First-principles data

[DFT-PBEsol] chalcopyrite MgSiP2, Hf dopant on a Mg site (Hf_Mg), 1 of 10 replaced (remark: doubtful: two programs disagree under PBEsol): net spin moment of the cell = 1.63 μB, largest spin moment on one atom = 0.575 μB
[DFT-r2SCAN] monoclinic Sr2Sb2O2S3 (space group C2/m), neutral interstitial Sb (Sb_i), 27-atom supercell: net spin moment of the cell = 1 μB, largest spin moment on one atom = 0.147 μB